formula; space group; case; method; remark; result
B3N2P; Imm2; -0.5% (100) biaxial strain; GGA-PBEsol; -; "energy relative to the unstrained cell 0.931 meV/atom; mean in-plane stress, positive in tension -3.784 GPa"
zinc-blende InN; -; +2.4% strain applied along the [111] axis; LDA; -; "energy relative to the unstrained cell 5.613 meV/atom; uniaxial stress, positive in tension 5.174 GPa"
β-cristobalite-type GeO2; I-42d; +1.2% strain applied along the [001] axis; r²SCAN; -; "energy relative to the unstrained cell 0.221 meV/atom; uniaxial stress, positive in tension 0.379 GPa"
4H-Ag; -; -2.4% strain applied along the [11-20] axis; MACE-MPA-0 (machine-learned potential); -; "energy relative to the unstrained cell 2.871 meV/atom; uniaxial stress, positive in tension -2.271 GPa"
Ag3AsSe4; P-43m; -2.4% biaxial strain in the (111) plane, other dimensions held; HISS; -; "energy relative to the unstrained cell 10.39 meV/atom; mean in-plane stress, positive in tension -2.780 GPa"
cubic Mg2Si; -; +2.4% strain applied along the [001] axis; LDA; -; "energy relative to the unstrained cell 4.362 meV/atom; uniaxial stress, positive in tension 2.795 GPa"
Zn3Cd2In2S8; F222; -1.2% (001) biaxial strain; GGA-PBEsol; -; "energy relative to the unstrained cell 1.390 meV/atom; mean in-plane stress, positive in tension -0.838 GPa"
Pb2GeSn; P3m1; -1.6% (0001) biaxial strain; HSE; doubtful; energy relative to the unstrained cell 4.958 meV/atom